{"compound": "CuPt₄B₂", "space_group": "P-3m1, #164", "system": "(01-11)-oriented surface", "method": "r2SCAN meta-GGA", "work function [eV]": 5.2}